crystal	symmetry	functional	remark	NbPt–TaPt mixing energy (Pmma endmembers as reference) [meV/atom]
ordered Ta0.75Nb0.25Pt	No. 42	LDA	doubtful: it includes the strain energy of another functional's geometry	-2.455